{"formula": "gas-phase reaction Ti(N(CH3)2)4 + cyclo[CH2SiH2CH2SiH2] → Ti(CH2SiH2CH2SiH2N(CH3)2)(N(CH3)2)3", "case": "second reactant: a molecular model of a carbosilane ring of two Si; surface modeled: a low-k organosilicate", "xc": "ωB97X-D3(BJ)", "Ti Hirshfeld charge (product) [e]": 0.48, "Hirshfeld charge q(Si) at the product's reaction site [e]": 0.35}
{"formula": "gaseous Ir(acac)(C2H4)", "case": "name: (acetylacetonato)(ethylene)iridium", "xc": "ωB97M-V//ωB97X-D3(BJ)", "Ir 5d character of the vertically ionized orbital [%]": 81, "Ir 6s character of the vertically ionized orbital [%]": 13, "√⟨r²⟩ of the orbital emptied upon vertical ionization [Å]": 1.3}
{"formula": "acid hydrolysis of the Sn–O bond in the SnO2 cluster model Sn(OH)3-OSn(OH)3 by aqueous H3O⁺", "case": "extra explicit H2O: 2, etchant: 1 mol/L, reaction type: hydrolysis", "xc": "ωB97M-V/C-PCM//B3LYP-D4", "remark": "this method missed its lab check; the metal has fewer neighbors than in many solids, so may react far more easily than its film; the metal may hold too few waters; ωB97M-V's barriers on metals are below measured ones; forms with a further bridge, which can be much lower, were left out", "Gibbs free energy of activation ΔG‡ at 25 °C for the greatest climb from the reactants or any previously reached minimum [kJ/mol]": 63.0, "per-bond log10 TST rate (rate in s⁻¹) for 1 M etchant at T = 25 °C": 1.8}
{"formula": "interstitial H in amorphous In-Ga-Zn oxide (In:Ga:Zn = 2:3:1)", "case": "Fermi level at the conduction band minimum, against ½H2", "xc": "DD-PBE0", "remark": "a learned potential made the glass; not checked against measurements", "σ(E_f) at the most stable site across samples, q = +1 [eV]": 0.18, "SD over samples of E_f at the most stable site (q = -1, hydride only at q = -1) [eV]": 0.20}